Calculated properties

According to HSE06, a (10-10) slab of intermetallic YSc3Ni4 (space group R-3m, No. 166) (3.8 Å thick film) has a calculated band gap of 0.00 eV. According to PBEsol, the point defect Va_{Cd}⁰ (site 1 of 2) in ordered Cd0.75Zn0.25S (space group Amm2, No. 38) (32-atom host supercell) (remark: doubtful) has a net spin moment of the cell of 0.286 μB and a largest spin moment on one atom of 0.045 μB. At the optB88-vdW level, the point defect Nb_{Zr}⁰ in zirconium tantalum niobium telluride Zr2TaNbTe8 (space group P-3m1, No. 164) (36-atom host supercell) shows a density of states within about 0.4 eV of the Fermi level of 0.549 states/eV per atom. At the r2SCAN level, Au3SnBi3 (space group R-3) shows a volume of 26.7 Å³ per atom. At the r2SCAN level, a (010) slab of platinum boride Pt2B (space group Pnnm, No. 58) (5.6 Å thick film) shows a surface energy of 2.05 J/m². At the r2SCAN level, Cu substituting for Ni (site 1 of 3) in Fe3CoPtNi3 (space group Fmmm) (16.7% Cu) (remark: doubtful) shows a net spin moment of the cell of 25.17 μB. At the rVV10 level, a neutral S vacancy (site 3 of 4) in WVS2Se2 (space group P3m1) (36-atom cell) shows a density of states within about 0.4 eV of the Fermi level of 0.330 states/eV per atom, a spin polarisation near the Fermi level of -19.36 %, a net spin moment of the cell of 3.586 μB and a largest spin moment on one atom of 0.776 μB. At the r2SCAN level, the point defect Va_{Ga}⁰ in tantalum gallium carbide Ta3GaC2 (space group P63/mmc, No. 194) (48-atom host supercell) shows a density of states within about 0.4 eV of the Fermi level of 0.312 states/eV per atom.